hybrid DFT (HSE06) run on As2 La4 O3 S6(100) (Iba2), terminated by AsS over S, S and La, from the bulk band edges finished: electron affinity = 4.27 eV